Simulation summary

HSE06 gives hafnium substituting for vanadium in Na$_2$NbVS$_4$ (space group P$\bar{6}$m2) (site fraction 1/4) (remark: doubtful: the k-mesh, or the interpolation on it, may be too coarse) a computed gap between filled and empty levels of 0.000 eV, a net spin moment of the cell of 0.500 μB and a largest spin moment on one atom of 0.097 μB.

r2SCAN predicts that a neutral phosphorus-on-gallium antisite (site 3 of 7) in Ga$_7$AlP$_7$As (space group Cm) (32-atom supercell) has a computed gap between filled and empty levels of 0.000 eV and a computed widest gap near the Fermi level of 0.247 eV.

GFN1-xTB (tight binding) predicts that Th2S3-type titanium(III) oxide has a computed gap between filled and empty levels of 0.069 eV.

DD-PBE0 gives a neutral missing zinc atom in CdZn$_2$S$_3$ (space group Imm2) (30-atom supercell) a computed gap between filled and empty levels of 0.000 eV.

HSE06 gives InAl$_2$As$_2$Sb (space group P3m1) a computed gap between filled and empty levels of 0.100 eV.

r2SCAN predicts that a neutral missing iodine atom in a sheet of BaPbI (24-atom supercell) has a computed gap between filled and empty levels of 0.000 eV.

HSE06+D3(BJ) gives bromine substituting for sulfur (site 3 of 4) in HfZrS$_2$Se$_2$ (space group P3m1) (site fraction 1/12) a computed gap between filled and empty levels of 0.000 eV.

HISS predicts that In$_7$NiSe$_8$ (space group Cm) (pair in the far arrangement) has a computed gap between filled and empty levels of 0.192 eV, a net spin moment of the cell of 2 μB and a largest spin moment on one atom of 1.170 μB.